We ran r²SCAN on GaCo2Mg (P4/mmm) and found that its interband ε2 at 0.5 eV is 41, its interband ε2 at 0.75 eV is 21, its interband ε2 at 1 eV is 22, its interband ε2 at 1.25 eV is 22, its interband ε2 at 1.5 eV is 30 and its interband ε2 at 2 eV is 20. When Zn3Pt4CaBa2 (P-4m2) is calculated with r²SCAN, the cell volume per atom is 22 Å³/atom. We ran r2SCAN+rVV10 on Au2BaAsSe4 (I222) and found that its N_5d(EF) of Ba in states/(eV·Ba atom) is 0.13, its N_5d(EF) of Au in states/(eV·Au atom) is 0.11, its N_4s(EF) of As in states/(eV·As atom) is 0.51, its N_4p(EF) of As in states/(eV·As atom) is 0.039 and its N_4p(EF) of Se in states/(eV·Se atom) is 0.58. We ran r2SCAN+rVV10 on Pu3AgK4S8 (C2/m) and found that its magnetization is 0.37 T and its spin polarization ratio at the Fermi level is 100 %. When La2Cl5 (P21/m) is calculated with HSE06, the computed lowest direct bandgap is 1.35 eV. We ran r²SCAN on GaZn2PN4 (I-4) and found that its average QTAIM charge of Zn is 1.14 e, its average QTAIM charge of Ga is 1.69 e, its average QTAIM charge of P is 3.54 e and its average QTAIM charge of N is -1.88 e. We ran r²SCAN on Na5B2P3O13 (P21) and found that its E(VB) − E(VB−1) is 0.00 eV. When TaBi3O7 (P-1) is calculated with r2SCAN shifted to the HSE06 gap + SOC, the n (λ = 589 nm, E at 41° to a) is 2.48, the index of refraction at 589 nm for light polarized 43° from the c-axis is 2.51 and the refractive index n at 27° from [010] (λ = 589 nm) is 2.53.